Within SevenNet-l3i5 (machine-learned potential), ordered MgSn0.5Ge0.5O3 (R3) is found to have a lowest Γ-point phonon frequency excluding acoustic modes (imaginary reported as negative) of 160.9 cm⁻¹.
In3Ga3AsSb5 (Cm) was studied in PET-OMAD-S (machine-learned potential), where its lowest Γ-point phonon frequency excluding acoustic modes (imaginary reported as negative) equals 33.20 cm⁻¹.